DFT results

With r2SCAN meta-GGA, we obtain for an As DB (AsGaIn back-bonded) near Al$_{2}$O$_{3}$/In$_{0.5}$Ga$_{0.5}$As(001) with As termination (0.9 Å inside the In$_{0.5}$Ga$_{0.5}$As from interface 1, where its top As-terminated (001) surface meets Al$_{2}$O$_{3}$) (remark: one site in one model; one charge is only metastable; a lower electronic state wasn't relaxed; the carrier is trapped on other atoms nearby; the same calculation in HSE06 failed its lab check on Si and SiC) a (+1/0) charge transition level above the VBM of In$_{0.5}$Ga$_{0.5}$As of -0.44 eV.